Calculated properties

| Crystal | Space group | Functional | Result |
|---|---|---|---|
| La₅Rh₂Sb | I4/mcm, #140 | r²SCAN | ρλ figure of merit along the worst transport axis 51.4 ×10⁻¹⁶ Ω m²; degree of transport spin polarisation -10 % |
| Mg₆Ag₃Zn | P2₁/m, #11 | r²SCAN | g(E_F) 0.27 per eV per atom |
| LiPaSb₂S₆ | R3, #146 | r²SCAN+rVV10 | nearest-neighbour bond length d(Sb–S) 2.56 Å; nearest-neighbour bond length d(Li–S) 2.57 Å; nearest-neighbour bond length d(Pa–S) 2.63 Å |
| Ca(N₃)₂·2H₂O | P2₁/c, #14 | r²SCAN+rVV10 | effective mass of electrons in the layer plane 5.4 m0; density of states effective mass for electrons 9.1 m0; effective density of states in the conduction band at room temperature 6.9e+20 cm^-3; CB1–CB2 separation 0.00 eV; m_h 5.1 m0; in-plane hole effective mass 3.5 m0 |